First-principles data

Crystal & Case & Functional & Remark & Result \\
\hline
reaction Mo((CH3)3CN)2Cl2* → Mo((CH3)3CN)2Cl* + Cl* on Mo(110) precovered with 2.3 (CH3)3CN per nm² & simulation cell of 1.75 nm² in the surface plane & r2SCAN+rVV10//rev-vdW-DF2 & the same calculation in rev-vdW-DF2 missed its lab check on clean surfaces' barriers; the saddle has no imaginary mode on a rigid slab & energy of the transition state relative to the gas-phase reactant -3.91 eV \\
the reaction Ni(CH2CHCH2)(Cp)* → Ni(cyclo[CCHCHCHCH])(CH2CHCH2)* + H* on Ni-terminated δ-Ni2Si(100) (axes b < a < c) precovered with 2.9 N(CH3)2 per nm² & 1.05 nm² cell & r2SCAN+rVV10//rev-vdW-DF2 & the same calculation in rev-vdW-DF2 missed its lab check on clean surfaces' barriers; the layer rearranges into a higher form than its reference, and a lower one may exist & energy of the transition state relative to the gas-phase reactant -0.72 eV \\
reaction Rh(EtCp)(cod)* → Rh(cod)* + (EtCp)* on Rh(211) precovered with 7.9 NH per nm² & 1.78 nm² cell, cod: 1,5-cyclooctadiene & rev-vdW-DF2 & this method missed its lab check on clean surfaces' barriers; any barrier to entering the layer is left out; only an estimate, as no saddle converged & energy of the transition state relative to the gas-phase reactant 0.12 eV \\
the reaction SiH2Cl2* → SiH2Cl* + Cl* on Si-terminated CoSi2(111) precovered with 9.0 Cl per nm² & 1.12 nm² cell & r2SCAN+rVV10//rev-vdW-DF2 & the same calculation in rev-vdW-DF2 missed its lab check on clean surfaces' barriers; the barrier may be too high, as the path starts above the reactants' lowest state; may include a further rebuilding of the surface & energy of the transition state relative to the gas-phase reactant 3.02 eV \\
the reaction HI* → H* + I* on Ru(0001) precovered with 2.9 tmm per nm² & 1.02 nm² cell, tmm: trimethylenemethane & RPBE//rev-vdW-DF2 & any barrier to entering the layer is left out & energy of the transition state relative to the gas-phase reactant 1.23 eV \\
elementary step Rh(CH₂CHCH₂)(CO)₂* → H* + Rh(CH₂CHCH)(CO)₂* on an Si-terminated MnP-type RhSi(011) slab (lattice setting b < a < c) carrying 12.6 preadsorbed Si per nm² & simulation cell of 1.58 nm² in the surface plane & r2SCAN+rVV10//rev-vdW-DF2 & the same calculation in rev-vdW-DF2 missed its lab check on clean surfaces' barriers; the surface itself rearranges; the search may have missed a lower arrangement of the layer & energy of the transition state relative to the gas-phase reactant -0.99 eV \\
reaction MoF₅* → MoF₄* + F* on Si-terminated Mo₃Si(110) precovered with 5.9 CH₃ per nm² & simulation cell of 1.35 nm² in the surface plane & r2SCAN+rVV10//rev-vdW-DF2 & the same calculation in rev-vdW-DF2 missed its lab check on clean surfaces' barriers; the surface itself rearranges; the layer rearranges into a higher form than its reference, and a lower one may exist; further bonds break past the saddle & energy of the transition state relative to the gas-phase reactant -1.97 eV; energy of the transition state less that on the clean surface, both relative to the gas 0.92 eV \\
the reaction Ir(EtCp)(cod)* → Ir(EtCp)* + cod* on Ir(111) precovered with 0.6 (EtCp) per nm² & 1.61 nm² cell, cod: 1,5-cyclooctadiene & RPBE//rev-vdW-DF2 & a lower path, on which other bonds change too, may exist; DFT didn't follow the whole path & energy of the transition state relative to the gas-phase reactant 2.47 eV \\
reaction AlI₃* → AlI₂* + I* on Al-terminated Al₃Ti(110) precovered with 3.6 N(CH₃)₂ per nm² & simulation cell of 1.4 nm² in the surface plane & r2SCAN+rVV10//rev-vdW-DF2 & the same calculation in rev-vdW-DF2 missed its lab check on clean surfaces' barriers; the barrier may be too high, as the path starts above the reactants' lowest state; the saddle has no imaginary mode on a rigid slab; the layer rearranges into a higher form than its reference, and a lower one may exist & energy of the transition state relative to the gas-phase reactant -0.43 eV; energy of the transition state less that on the clean surface, both relative to the gas 2.04 eV \\
elementary step SiH₃N(CH₃)₂* → N(CH₃)₂* + SiH₃* on the Si-terminated C54-TiSi₂(111) slab bearing 17.6 Ti per nm² & simulation cell of 1.36 nm² in the surface plane & rev-vdW-DF2 & this method missed its lab check on clean surfaces' barriers; the program warned about an electronic state & energy of the transition state relative to the gas-phase reactant -2.52 eV \\
reaction Ni(tmeda)Cl2* → Ni(tmeda)Cl* + Cl* on Al/Ni-terminated NiAl(110) precovered with 7.3 CH3 per nm² & 1.64 nm² cell, tmeda: tetramethylethylenediamine & optB88-vdW//rev-vdW-DF2 & the same calculation in rev-vdW-DF2 missed its lab check on clean surfaces' barriers; any barrier to entering the layer is left out; only an estimate, as no saddle converged & energy of the transition state relative to the gas-phase reactant -0.62 eV \\
the reaction SiHCl3* → SiHCl2* + Cl* on Si-terminated NbSi2(10-12) precovered with 7.8 CH3 per nm² & 1.53 nm² cell & r2SCAN+rVV10//rev-vdW-DF2 & the same calculation in rev-vdW-DF2 missed its lab check on clean surfaces' barriers; the barrier may be too high, as the path starts above the reactants' lowest state; the surface itself rearranges; the layer rearranges into a higher form than its reference, and a lower one may exist; may include a further rebuilding of the surface; the barrier may be too low, as DFT didn't follow the whole path & energy of the transition state relative to the gas-phase reactant 2.40 eV \\
reaction Ni(CH2CHCH2)(Cp)* → Ni(CH2CHCH2)* + (Cp)* on Ni/Si-terminated NiSi(111) precovered with 4.3 I per nm² & simulation cell of 1.16 nm² in the surface plane & RPBE//rev-vdW-DF2 & the layer rearranges into a higher form than its reference, and a lower one may exist; any barrier to entering the layer is left out; DFT didn't follow the whole path & energy of the transition state relative to the gas-phase reactant 1.82 eV \\
AlCl₃* → AlCl₂* + Cl* on Al-precovered Al/Ir-terminated IrAl(110) (3.9 Al/nm²) & simulation cell of 1.02 nm² in the surface plane & optB88-vdW//rev-vdW-DF2 & the same calculation in rev-vdW-DF2 missed its lab check on clean surfaces' barriers & energy of the transition state relative to the gas-phase reactant -1.49 eV \\
elementary step Si₃H₈* → SiH₃SiHSiH₃* + H* on the Si termination of tetragonal WSi₂(112) at 18.5 nm⁻² W precoverage & simulation cell of 1.24 nm² in the surface plane & r2SCAN+rVV10//rev-vdW-DF2 & the same calculation in rev-vdW-DF2 missed its lab check on clean surfaces' barriers; the layer is metastable; only an estimate, as no saddle converged; a reactant or product has no intact minimum; the top lies below the separated reactants or products & energy of the transition state relative to the gas-phase reactant -7.80 eV; energy of the transition state less that on the clean surface, both relative to the gas -7.60 eV \\
reaction Al(CH₃)₂Cl* → Al(CH₃)Cl* + CH₃* on Al-terminated RuAl(100) precovered with 1.9 PF₃ per nm² & simulation cell of 1.07 nm² in the surface plane & optB88-vdW//rev-vdW-DF2 & the same calculation in rev-vdW-DF2 missed its lab check on clean surfaces' barriers; the surface itself rearranges & energy of the transition state relative to the gas-phase reactant -1.33 eV; energy of the transition state less that on the clean surface, both relative to the gas -0.34 eV \\
the reaction TaF5* → TaF4* + F* on Si-terminated TaSi2(10-12) precovered with 17.7 Ta per nm² & 1.53 nm² cell & optB88-vdW//rev-vdW-DF2 & the same calculation in rev-vdW-DF2 missed its lab check on clean surfaces' barriers; the layer has a lower arrangement that the search missed; the surface itself rearranges; a lower path, on which other bonds change too, may exist & energy of the transition state relative to the gas-phase reactant -4.31 eV; energy of the transition state less that on the clean surface, both relative to the gas -3.91 eV \\
SiH₃N(CH₃)₂* → SiH₂N(CH₃)₂* + H* step on IrSi(011) with Si termination, axes b < a < c, and 19.1 Ir per nm² preadsorbed & simulation cell of 1.57 nm² in the surface plane & rev-vdW-DF2 & this method missed its lab check on clean surfaces' barriers; the saddle is mainly another motion than the bond's breaking & energy of the transition state relative to the gas-phase reactant -1.54 eV \\